Computed values

formula	space group	case	functional	remark	Q at fixed vacancy concentration [eV]
TiSi₂	Fddd, No. 70	Os diffusion by exchange with a vacancy, substitutional on the Ti site, paired with V_Ti, lattice parameters a < b < c	RPBE on r²SCAN geometries	the same calculation in r2SCAN missed its lab check	3.78
Nb2N	P-31m	Os migration by the vacancy mechanism, on Nb's site, paired with a vacancy of Nb	r2SCAN	this method missed its lab check	2.53